First-principles data

Within r2SCAN, Sn-substituted GaSb (F-43m, 3.12% Sn occupancy on the Ga site, 5.5×10²⁰ cm⁻³) (host at its undoped r2SCAN+rVV10 lattice constants, with regularly spaced neutral dopants) (remark: not checked against measurements) is found to have a difference in Fermi level depth in the conduction band (with SOC minus without, undoped host, rigid bands, equal electron count) of -0.003 eV.
Within r2SCAN, Cd-substituted AlSb (F-43m, 1.56% Cd occupancy on the Al site, 2.7×10²⁰ cm⁻³) (host at its undoped r2SCAN+rVV10 lattice constants, with regularly spaced neutral dopants) (remark: not checked against measurements) is found to have a Δ(E_VBM − E_F) on switching on spin-orbit coupling for the pristine host in the rigid-band approximation (RBA) at the same p-type carrier density of 0.101 eV.
anatase TiO2 (I41/amd) with Sb on 3.12% of the Ti sites (9.1×10²⁰ cm⁻³) (periodic array of neutral dopants, at the undoped r2SCAN lattice) was studied in r2SCAN (remark: not checked against measurements), where its difference in Fermi level depth in the conduction band (with SOC minus without, undoped host, rigid bands, equal electron count) equals 0.000 eV.
InN (P63mc) with O on 2.78% of the N sites (8.9×10²⁰ cm⁻³) (periodic array of neutral dopants, at the undoped r2SCAN lattice) was studied in r2SCAN (remark: not checked against measurements), where its difference in Fermi level depth in the conduction band (with SOC minus without, undoped host, rigid bands, equal electron count) equals -0.002 eV.
Within r²SCAN on r²SCAN+rVV10 geometries, 2H-WS2 (P63/mmc) with N on 1% of the S sites (3.7×10²⁰ cm⁻³) (bulk layered crystal, periodic array of neutral dopants, at the undoped r2SCAN+rVV10 lattice) (remark: not checked against measurements) is found to have a Δ(E_VBM − E_F) on switching on spin-orbit coupling for the pristine host in the rigid-band approximation (RBA) at the same p-type carrier density of -0.001 eV.
Cd-substituted BAs (F-43m, B-site dopant fraction 3.12%, dopant concentration 1.1×10²¹ cm⁻³) (periodic arrangement of neutral dopant atoms, cell size and shape as in the undoped r2SCAN bulk) was studied in r2SCAN (remark: not checked against measurements), where its Δ(E_VBM − E_F) on switching on spin-orbit coupling for the pristine host in the rigid-band approximation (RBA) at the same p-type carrier density equals 0.064 eV.
cubic ZnS (F-43m) doped with I on 6.25% of the S sites (1.6×10²¹ cm⁻³) (periodic arrangement of neutral dopant atoms, cell size and shape as in the undoped r2SCAN bulk) was studied in r2SCAN (remark: not checked against measurements), where its difference in Fermi level depth in the conduction band (with SOC minus without, undoped host, rigid bands, equal electron count) equals 0.000 eV.
Within r2SCAN, Zn2SnO4 (P4122) with 25% W substitution for Sn (3.1×10²¹ cm⁻³) (periodic arrangement of neutral dopant atoms, cell size and shape as in the undoped r2SCAN bulk) (remark: not checked against measurements; dopant states pin the Fermi level, so the carrier count is an estimate) is found to have a difference in Fermi level depth in the conduction band (with SOC minus without, undoped host, rigid bands, equal electron count) of 0.000 eV.
Within r2SCAN, AlSb (F-43m) with Mg on 1.56% of the Al sites (2.7×10²⁰ cm⁻³) (periodic array of neutral dopants, at the undoped r2SCAN+rVV10 lattice) (remark: not checked against measurements) is found to have a Δ(E_VBM − E_F) on switching on spin-orbit coupling for the pristine host in the rigid-band approximation (RBA) at the same p-type carrier density of 0.101 eV.
GaAlAs2 (P-4m2) doped with selenium to 3.4×10²⁰ cm⁻³ (1.56% of the arsenic sites) (ordered alloy, neutral dopants in a periodic supercell, undoped r2SCAN lattice parameters) was studied in r2SCAN (remark: not checked against measurements), where its difference in Fermi level depth in the conduction band (with SOC minus without, undoped host, rigid bands, equal electron count) equals -0.001 eV.
Within r2SCAN, rutile GeO2 (P42/mnm) doped with Ta on 6.25% of the Ge sites (2.2×10²¹ cm⁻³) (periodic arrangement of neutral dopant atoms, cell size and shape as in the undoped r2SCAN bulk) (remark: not checked against measurements; dopant states pin the Fermi level, so the carrier count is an estimate) is found to have a difference in Fermi level depth in the conduction band (with SOC minus without, undoped host, rigid bands, equal electron count) of 0.000 eV.